Crystal; Symmetry; Method; Result
Sr2PtCu; R3m, no. 160; r²SCAN+rVV10; "colour CIELAB (L*) 69; colour CIELAB (a*) 5; colour CIELAB (b*) 6; colour CIELAB (C*) 8"
LaPt4B; P6/mmm; DFT (r2SCAN); "permittivity at 633 nm (ε1) -3.2; permittivity at 633 nm (ε2) 24"
NbB2; I41/amd; DFT (r2SCAN); "states at the Fermi level per eV per atom of its element (Nb 4d) 0.73; states at the Fermi level per eV per atom of its element (B 2p) 0.12"
C16H32CoN2O16P4; P-1, no. 2; r²SCAN+rVV10; "mean Bader charge (N) -1.21 e; mean Bader charge (H) 0.28 e; mean Bader charge (Co) 1.48 e; mean Bader charge (C) 0.02 e; mean Bader charge (P) 3.86 e; mean Bader charge (O) -1.49 e"